Within DFT-r2SCAN, Mg4SnSiO8 (P3m1) is found to have a lattice parameter a of 6.014 angstrom, a c-axis length of 5.013 angstrom, a density ρ of 3.935 g/cm³ and an avg. NN distance rNN of 1.857 angstrom.